[r2SCAN+rVV10] acetone adsorbed on bare cubic TaN(100), distorted, coverage 0.65 per nm², intact (remark: the thin slab distorts; the surface is metastable, as it has a lower form): shortest interfacial C-Ta bond, adsorbate C to substrate Ta = 2.29 Å, shortest interfacial O-Ta bond, adsorbate O to substrate Ta = 1.91 Å, maximum change in C–O bond length upon adsorption = 0.275 Å, largest Δr(C–C) upon adsorption = 0.012 Å, maximum change in C–H bond length upon adsorption = 0.010 Å